DFT results

Calculations on FeVF6 in R-3, rhombohedral (+2% biaxial strain in (0001), no Poisson relaxation) with HSE12 (remark: doubtful: the cell's symmetry or starting geometry may have kept it from a lower structure) yield a computed band gap Eg of 3.26 eV.